SevenNet-l3i5 (machine-learned potential) gives the ZnNbSc2(110) surface [P4/mmm] (6.5 Å thick) a surface energy of 0.73 J/m².
r²SCAN+rVV10 gives the nickel diantimonide(001) surface [Pa-3] (9.3 Å thick) a surface energy of 0.78 J/m².
r2SCAN meta-GGA gives the ZnCuLa2Si2(11-20) surface [P-6m2] (8.3 Å thick) a surface energy of 1.34 J/m².
HISS predicts that the (100) surface of Co3Pt4Ni2 [C2/m] (7.8 Å film) (remark: doubtful: it includes the strain energy of another functional's geometry) has a surface energy of 1.78 J/m².